Computed values

harmonic transition-state theory on r²SCAN+rVV10//rev-vdW-DF2 run on reaction Ir(hfac)(CO)2* → Ir(hfac)(CO)* + CO* on Ir(211) precovered with 7.7 CO per nm², 1.82 nm² cell, hfac: hexafluoroacetylacetonate (remark: the same calculation in rev-vdW-DF2 missed its lab check on clean surfaces' barriers; it may split as it lands; may be too fast, as any rise to the separated fragments isn't counted) finished: log10 of the forward rate constant in s⁻¹ (200 °C) = 11.2, log10 of the forward rate constant in s⁻¹ (300 °C) = 11.5, log10 of the forward rate constant in s⁻¹ (400 °C) = 11.7